{"compound": "Cu", "space_group": "Fm-3m", "system": "Co-B pair (Co on Cu's site and interstitial B), 108-site supercell, 3.06 Å apart, sharing 3 host neighbours, B beside 6 Cu", "method": "DFT-r2SCAN", "change in total relaxation volume on association of the two defects [Å³]": -0.1, "maximum host-atom displacement [Å]": 0.17, "q_Bader(Co) [e]": 0.23, "shortest Co-Cu interatomic distance [Å]": 2.53, "displacement of Co from the ideal lattice site [Å]": 0.00, "q_Bader(B) [e]": -0.24}
{"compound": "Co", "space_group": "Fm-3m", "system": "Mn-H pair (Mn on Co's site and interstitial H), 108-site supercell, 3.05 Å apart, sharing 3 host neighbours, H beside 6 Co", "method": "DFT-r2SCAN", "change in total relaxation volume on association of the two defects [Å³]": -0.1, "maximum host-atom displacement [Å]": 0.06, "q_Bader(Mn) [e]": 0.50, "shortest Mn-Co interatomic distance [Å]": 2.52, "displacement of Mn from the ideal lattice site [Å]": 0.01, "q_Bader(H) [e]": -0.33}
{"compound": "Ir", "space_group": "Fm-3m", "system": "Mn_Ir-H_i pair, supercell of 108 sites, pair distance 1.76 Å, 3 shared host neighbours, H with 3 neighbouring Ir", "method": "DFT-r2SCAN", "change in total relaxation volume on association of the two defects [Å³]": 0.7, "maximum host-atom displacement [Å]": 0.08, "q_Bader(Mn) [e]": 0.99, "shortest Mn-Ir interatomic distance [Å]": 2.63, "displacement of Mn from the ideal lattice site [Å]": 0.12, "q_Bader(H) [e]": -0.21}
{"compound": "Ru", "space_group": "P63/mmc", "system": "Mn-N pair (Mn on Ru's site and interstitial N), 96-site supercell, 1.78 Å apart, sharing no host neighbours, N beside 3 Ru", "method": "DFT-r2SCAN", "change in total relaxation volume on association of the two defects [Å³]": 0.5, "maximum host-atom displacement [Å]": 0.27, "q_Bader(Mn) [e]": 0.79, "shortest Mn-Ru interatomic distance [Å]": 2.53, "displacement of Mn from the ideal lattice site [Å]": 0.24, "q_Bader(N) [e]": -1.03}
{"compound": "Mo", "space_group": "Im-3m", "system": "complex of an interstitial C atom and a substitutional P_Mo defect, 108-atom host supercell, defects separated by 2.76 Å, no host atom adjacent to both, 5 molybdenum atoms next to the carbon", "method": "DFT-r2SCAN", "change in total relaxation volume on association of the two defects [Å³]": 2.4, "maximum host-atom displacement [Å]": 0.36, "q_Bader(C) [e]": -1.36, "shortest C-Mo interatomic distance [Å]": 1.93, "q_Bader(P) [e]": -0.90, "shortest P-Mo interatomic distance [Å]": 2.48}
{"compound": "NiSi", "space_group": "Pnma", "system": "Al-C pair (Al on Si's site and C off-centre on a vacant Ni site), MnP type structure, 96-site supercell, 4.11 Å apart, on lattice sites 4.09 Å apart, sharing 1 host neighbour, C beside 4 Si and 1 Ni", "method": "DFT-r2SCAN", "change in total relaxation volume on association of the two defects [Å³]": -0.2, "maximum host-atom displacement [Å]": 0.63, "q_Bader(Al) [e]": 1.92, "shortest Al-Ni interatomic distance [Å]": 2.38, "displacement of Al from the ideal lattice site [Å]": 0.11, "q_Bader(C) [e]": -2.54}